First-principles data

## amorphous GaZnO_x (Ga/Zn = 1/1), O atom (bonded to 1 Ga and 2 Zn; 3.11 Å from the defect) at an O vacancy (charge +2; the missing O was bonded to 2 Ga and 1 Zn; nearest metals Ga at 1.7 Å, Ga at 2.0 Å, Zn at 2.3 Å, Ga at 2.6 Å and Ga at 2.7 Å)
r²SCAN results
remark: such values missed their lab check; a learned potential made the glass
¹⁷O quadrupole coupling constant (C_Q): 4.72 MHz
η (EFG): 0.56

## amorphous In-Zn oxide (In:Zn = 1:2), O atom (bonded to 2 In and 2 Zn; 2.81 Å from the defect) at an O vacancy with one H 3.9 Å away (charge -1; as H on metal; the missing O was bonded to 1 In and 3 Zn; the metals nearest to the vacant site are In at 1.7 Å, Zn at 1.8 Å, In at 2.4 Å, In at 2.5 Å and Zn at 3.2 Å)
LAK on r2SCAN geometries results
remark: such values missed their lab check; a learned potential made the glass; it may ionize in a larger cell; metals trap two of the electrons, and in HSE06 such forms are almost never as stable as charge +1; includes a lasting rearrangement of the glass
¹⁷O quadrupole coupling constant (C_Q): 3.24 MHz

## amorphous GaZnO_x (Ga/Zn = 1/5), O atom (bonded to 4 Zn; 3.20 Å from the defect) at interstitial H (charge -1; as a hydroxyl; nearest metals Zn at 2.5 Å, Zn at 2.5 Å, Zn at 2.8 Å, Zn at 2.9 Å and Ga at 3.0 Å)
LAK on r2SCAN geometries results
remark: such values missed their lab check; a learned potential made the glass; metals trap two of the electrons, and in HSE06 such forms are almost never as stable as charge +1; includes a lasting rearrangement of the glass
¹⁷O quadrupole coupling constant (C_Q): -1.73 MHz

## amorphous 2:3:1 indium-gallium-zinc oxide, O atom (bonded to 1 In and 2 Ga; 3.96 Å from the defect) at an O vacancy holding one H (charge -1; as H on metal; the missing O was bonded to 2 In and 2 Ga; nearest metals In at 1.6 Å, In at 2.1 Å, Ga at 2.2 Å, Ga at 2.3 Å and Zn at 3.4 Å)
LAK on r2SCAN geometries results
remark: such values missed their lab check; a learned potential made the glass; metals trap two of the electrons, and in HSE06 such forms are almost never as stable as charge +1
¹⁷O quadrupole coupling constant (C_Q): 4.58 MHz

## amorphous 1:3:2 indium-gallium-zinc oxide, O atom (bonded to 1 Ga and 3 Zn; 3.19 Å from the defect) at interstitial H (charge -1; as H on metal; nearest metals Zn at 1.8 Å, In at 2.0 Å, Zn at 2.6 Å, Ga at 2.8 Å and Ga at 2.9 Å)
r²SCAN results
remark: such values missed their lab check; a learned potential made the glass; usually not the lowest form at this charge
¹⁷O quadrupole coupling constant (C_Q): -2.14 MHz
η (EFG): 0.75

## amorphous InGaZnO4 with a low mass density of 5.24 g cm⁻³, O atom (bonded to 2 In and 2 Zn; 2.96 Å from the defect) at an O vacancy holding two H (charge 0; as two H on metals; the missing O was bonded to 1 In, 1 Ga and 1 Zn; nearest metals Ga at 1.7 Å, Zn at 2.0 Å, In at 2.6 Å, Zn at 3.0 Å and In at 3.6 Å)
LAK on r2SCAN geometries results
remark: such values missed their lab check; a learned potential made the glass; includes a lasting rearrangement of the glass
¹⁷O quadrupole coupling constant (C_Q): 3.21 MHz

## amorphous InGaO_x (In/Ga = 1/5), O atom (bonded to 1 In and 2 Ga; 3.44 Å from the defect) at an O vacancy holding one H (charge -1; as H on metal; the missing O was bonded to 1 In and 2 Ga; nearest metals Ga at 1.6 Å, Ga at 2.0 Å, In at 2.2 Å, Ga at 3.3 Å and Ga at 3.3 Å)
r²SCAN results
remark: such values missed their lab check; a learned potential made the glass; metals trap two of the electrons, and in HSE06 such forms are almost never as stable as charge +1
¹⁷O quadrupole coupling constant (C_Q): 5.51 MHz
η (EFG): 0.40

## amorphous InGaO_x (In/Ga = 2/1), O atom (bonded to 2 In and 1 Ga; 2.47 Å from the defect) at an O vacancy with one H 4.4 Å away (charge +1; as H on metal; the missing O was bonded to 1 In and 2 Ga; the metals nearest to the vacant site are Ga at 2.1 Å, Ga at 2.5 Å, In at 2.7 Å, In at 3.1 Å and Ga at 3.2 Å)
r²SCAN results
remark: such values missed their lab check; a learned potential made the glass
¹⁷O quadrupole coupling constant (C_Q): 4.66 MHz
η (EFG): 0.44

## amorphous 1:3:6 indium-gallium-zinc oxide, O atom (bonded to 2 In and 2 Zn; 3.06 Å from the defect) at interstitial H (charge -1; as a hydroxyl; nearest metals Ga at 2.5 Å, Zn at 2.5 Å, In at 3.0 Å, In at 3.0 Å and Ga at 3.0 Å)
r²SCAN results
remark: such values missed their lab check; a learned potential made the glass; it may ionize in a larger cell; metals trap two of the electrons, and in HSE06 such forms are almost never as stable as charge +1
¹⁷O quadrupole coupling constant (C_Q): -2.98 MHz
η (EFG): 0.64

## amorphous 1:4:1 indium-gallium-zinc oxide, O atom (bonded to 1 In, 1 Ga and 2 Zn; 2.94 Å from the defect) at an O vacancy holding one H (charge +1; as H on metal; the missing O was bonded to 1 In, 1 Ga and 1 Zn; nearest metals Ga at 1.9 Å, In at 2.1 Å, Zn at 2.2 Å, Ga at 3.5 Å and Zn at 3.6 Å)
LAK on r2SCAN geometries results
remark: such values missed their lab check; a learned potential made the glass; the sign means little, as η is near 1
¹⁷O quadrupole coupling constant (C_Q): -1.86 MHz

## amorphous In-Zn oxide (In:Zn = 5:1), O atom (bonded to 3 In and 1 Zn; 2.79 Å from the defect) at an O vacancy holding two H (charge +2; as one H on metal and a hydroxyl; the missing O was bonded to 3 In; nearest metals In at 2.0 Å, In at 2.3 Å, In at 2.7 Å, Zn at 2.8 Å and In at 3.5 Å)
HSE06 on r2SCAN geometries results
remark: such values missed their lab check; a learned potential made the glass
¹⁷O quadrupole coupling constant (C_Q): 2.97 MHz

## amorphous InZnO_x (In/Zn = 1/1), O atom (bonded to 2 In and 2 Zn at 1.95 to 2.14 Å), melt-quench model no. 6, without defects
r²SCAN results
remark: such values missed their lab check; a learned potential made the glass
¹⁷O quadrupole coupling constant (C_Q): 1.64 MHz
η (EFG): 0.75

## amorphous InZnO_x (In/Zn = 1/5), O atom (bonded to 1 In and 3 Zn at 1.95 to 2.22 Å), melt-quench model no. 3, without defects
HSE06 on r2SCAN geometries results
remark: such values missed their lab check; a learned potential made the glass
¹⁷O quadrupole coupling constant (C_Q): -2.29 MHz

## amorphous 3:1:1 indium-gallium-zinc oxide, O atom (bonded to 3 In and 1 Zn; 2.66 Å from the defect) at an O vacancy (charge +2; the missing O was bonded to 4 In; nearest metals In at 2.2 Å, In at 2.5 Å, In at 2.6 Å, In at 2.7 Å and In at 3.1 Å)
LAK on r2SCAN geometries results
remark: such values missed their lab check; a learned potential made the glass; the sign means little, as η is near 1
¹⁷O quadrupole coupling constant (C_Q): -3.25 MHz

## In2O3 with an amorphous structure, O atom (bonded to 3 In; 3.20 Å from the defect) at an O vacancy (charge +2; the missing O was bonded to 3 In; nearest metals In at 2.3 Å, In at 2.4 Å, In at 3.3 Å, In at 3.4 Å and In at 4.0 Å)
HSE06 on r2SCAN geometries results
remark: such values missed their lab check; a learned potential made the glass; includes a lasting rearrangement of the glass
¹⁷O quadrupole coupling constant (C_Q): 5.15 MHz

## amorphous GaZnO_x (Ga/Zn = 5/1), O atom (bonded to 2 Ga and 1 Zn; 1.89 Å from the defect) at interstitial H (charge +1; as a hydroxyl; nearest metals Ga at 2.4 Å, Ga at 2.4 Å, Ga at 2.5 Å, Ga at 2.9 Å and Zn at 3.1 Å)
r²SCAN results
remark: such values missed their lab check; a learned potential made the glass
¹⁷O quadrupole coupling constant (C_Q): -4.88 MHz
η (EFG): 0.73